Calculated properties

* orthorhombic WPtSi in Pnma, no. 62: LAK (remark: doubtful: it includes the strain energy of another functional's geometry) formation enthalpy -0.2 eV/atom
* orthorhombic Ba5EuAu20Zn2 in Pmm2, no. 25: PBE+U formation enthalpy -0.5 eV/atom
* hexagonal ZrSiC2 in P6_3mc, no. 186: DFT (r2SCAN) (remark: doubtful: it includes the strain energy of another functional's geometry) formation enthalpy -0.1 eV/atom
* sphalerite (ZnS): r²SCAN+D4 formation enthalpy -1.0 eV/atom [experiment: formation enthalpy -203 kJ/mol (zinc blende, 298 K)]
* HfTaNb2N4 in P2/m: revTPSS (remark: doubtful: it includes the strain energy of another functional's geometry) formation enthalpy -1.2 eV/atom
* ilmenite-type LiNbO3: RPBE (remark: doubtful: it includes the strain energy of another functional's geometry) formation enthalpy -2.5 eV/atom [experiment: LiNbO3 (R3c): formation enthalpy -1338 kJ/mol]
* orthorhombic TaWGe4 in Cmmm, no. 65: DFT-PBEsol formation enthalpy -0.2 eV/atom
* NbMo3N4 in P2/m: DFT (LDA) (remark: doubtful: it includes the strain energy of another functional's geometry) formation enthalpy -1.0 eV/atom
* Ba2CeMoS6 in P4/mmm: WC (remark: doubtful: it includes the strain energy of another functional's geometry) formation enthalpy -1.4 eV/atom
* monoclinic Sb2I2F11 in C2, no. 5: r²SCAN+D3(BJ) formation enthalpy -2.2 eV/atom
* orthorhombic PdNi6CuIn4 in Pmm2, no. 25: DFT (r2SCAN) formation enthalpy 0.0 eV/atom
* tetragonal HfTiN2F2 in P-4m2, no. 115: DFT-PBEsol formation enthalpy -2.1 eV/atom